{"formula": "ordered PbS0.4Se0.2Te0.4", "sg": "C2/m", "case": "Se_Pb[0] (next to 2 S, 1 Se and 3 Te), 30-atom cell", "xc": "M06-2X", "computed maximum bandgap in the neighbourhood of the Fermi energy [eV]": 3.348, "computed energy separation between the highest filled and lowest empty states [eV]": 3.348}
{"formula": "ScPdCuSn", "sg": "F-43m", "case": "Al substituting for Sn, 1 in 8", "xc": "r²SCAN+rVV10", "D(E) averaged from about 0.4 eV below to about 0.4 eV above EF [states/eV per atom]": 0.364}
{"formula": "Ag2InAlTe4", "sg": "I-4", "case": "Au substituting for Ag (site 1 of 2), 1 in 10", "xc": "DFT-HSE06", "computed maximum bandgap in the neighbourhood of the Fermi energy [eV]": 1.446, "computed energy separation between the highest filled and lowest empty states [eV]": 1.446}
{"formula": "ordered Cd0.6Zn0.4S0.2Se0.8 (11-20) surface", "sg": "R3m", "case": "8.3 Å film", "xc": "DFT-PBEsol", "conduction band minimum below the vacuum level [eV]": 4.21}
{"formula": "ordered YSc0.5Al0.5N2 (010) surface", "sg": "C2/m", "case": "8.1 Å film", "xc": "DFT-PBEsol", "conduction band minimum below the vacuum level [eV]": 2.47}
{"formula": "Ag3Cu (11-20) surface", "sg": "P-6m2", "case": "7.0 Å film", "xc": "DFT-HSE06", "remark": "doubtful: it includes the strain energy of another functional's geometry", "specific surface energy [J m-2]": 0.90}
{"formula": "cadmium(II) chloride", "sg": "R-3m", "case": "two-dimensional crystal, 2 layers", "xc": "r²SCAN+D3(BJ)", "avg. NN distance rNN [angstrom]": 2.643, "geometric thickness (center to center of the outermost atoms) [angstrom]": 8.781, "mean layer spacing [angstrom]": 5.883}
{"formula": "NaCrSe2", "sg": "P-3m1", "case": "V_Se[0], 36-atom cell", "xc": "r²SCAN+rVV10", "cell spin magnetic moment [μB]": 29, "largest atomic spin magnetic moment [μB]": 3.441}